First-principles data

We ran HISS on Zn3Pd3Sc4Mg2 (Imm2) (remark: doubtful: it includes the strain energy of another functional's geometry) and found that its energy of mixing from Sc2PdZn and Mg2PdZn in the Fm-3m structure is -5.579 meV/atom.